Simulation summary

We ran HSE12 on the (11-20) surface of MgZnS2 (space group P3m1) (7.8 Å film) (remark: doubtful: it includes the strain energy of another functional's geometry) and found that its surface energy γ is 0.49 J/m^2.
When the Zr3CoBi(010) surface (space group P2_1/m) (7.9 Å thick film) is calculated with MACE-MPA-0 (machine-learned potential), the surface energy γ is 1.35 J/m^2.
When the TiPd3(100) surface (space group I4/mmm) (3.9 Å thick film) is calculated with LDA (remark: doubtful: it includes the strain energy of another functional's geometry), the surface energy γ is 2.41 J/m^2.
When the YPd2Ga(100) surface (space group Pnma) (3.6 Å thick film) is calculated with r2SCAN+D3(BJ)-ATM, the surface energy γ is 1.57 J/m^2.
When the (11-20) surface of TaNiCu (space group P-6m2) (8.3 Å film) is calculated with rMS-RPBEl (remark: doubtful: it includes the strain energy of another functional's geometry), the surface energy γ is 2.53 J/m^2.
We ran r2SCAN+SOC on the (001) surface of TiMoSi4 (space group C2/m) (7.1 Å film) (remark: doubtful: it includes the strain energy of another functional's geometry) and found that its surface energy γ is 1.34 J/m^2.
We ran BEEF-vdW on the (110) surface of Nb2WMo (space group Fm-3m) (4.5 Å film) (remark: doubtful: it includes the strain energy of another functional's geometry) and found that its surface energy γ is 2.79 J/m^2.
When the GaAl2P2Sb(100) surface (space group I-4m2) (6.0 Å thick film) is calculated with PBEsol, the surface energy γ is 0.80 J/m^2.